ZrNi2Si2 [Fmmm] by r2SCAN → mean density of states in a window of roughly ±0.4 eV centred on EF 0.578 states/eV per atom
FeHfSb2 [P-3m1] by r2SCAN → mean density of states in a window of roughly ±0.4 eV centred on EF 0.529 states/eV per atom, largest normal-mode wavenumber at the simulation cell's Brillouin-zone center 253.7 cm-1
Sc4ZnCd3Sn4 [Imm2] by r2SCAN (remark: doubtful: it relaxed to a cell whose proportions differ from the given one's by over 8%) → mean density of states in a window of roughly ±0.4 eV centred on EF 0.416 states/eV per atom, largest normal-mode wavenumber at the simulation cell's Brillouin-zone center 222.8 cm-1, mixing energy relative to ScZnSn and ScCdSn in the P63/mmc structure 3.126 meV/atom
Hf1 N6 Ti1 Zr4 [P4mm] by PBEsol → mean density of states in a window of roughly ±0.4 eV centred on EF 0.349 states/eV per atom, shear modulus (VRH average) 166.9 GPa, Young's modulus (Voigt–Reuss–Hill average) 415.6 GPa, C11 487.2 GPa, C12 231.7 GPa, C13 106.7 GPa
As2 Cr1 Hf1 [P-3m1], (0001) plane strained biaxially by -2% by SCAN → mean density of states in a window of roughly ±0.4 eV centred on EF 0.380 states/eV per atom, largest atomic spin magnetic moment 3.228 μB
Fe5Si [C2/m] by HSE06 → mean density of states in a window of roughly ±0.4 eV centred on EF 0.250 states/eV per atom, spin polarization near EF -6.50 %, largest atomic spin magnetic moment 3.078 μB
Pb5 Pt6 Sn1 [R32], (0001) plane strained biaxially by -1.5% by rev-vdW-DF2 → mean density of states in a window of roughly ±0.4 eV centred on EF 0.474 states/eV per atom, energy difference ΔE with respect to the unstrained lattice 5.195 meV/atom, average in-plane normal stress (+ tensile, − compressive) -2.552 GPa
AlB2 [P6/mmm] by r²SCAN-L → mean density of states in a window of roughly ±0.4 eV centred on EF 0.122 states/eV per atom
Sc4InGa [Amm2] by r2SCAN → mean density of states in a window of roughly ±0.4 eV centred on EF 1.109 states/eV per atom, largest normal-mode wavenumber at the simulation cell's Brillouin-zone center 258.1 cm-1
Cu2 Lu1 O4 [I41/a] by HSE06 → mean density of states in a window of roughly ±0.4 eV centred on EF 0.131 states/eV per atom, spin polarization near EF 100 %, largest atomic spin magnetic moment 0.480 μB
C2 N4 V1 Zr5 [P-6m2] by PBEsol → mean density of states in a window of roughly ±0.4 eV centred on EF 0.297 states/eV per atom, shear modulus (VRH average) 138.4 GPa, Young's modulus (Voigt–Reuss–Hill average) 351.3 GPa, C11 466.1 GPa, C12 150.8 GPa, C13 124.8 GPa
Pd3In [R-3m] by HSE12 → mean density of states in a window of roughly ±0.4 eV centred on EF 0.417 states/eV per atom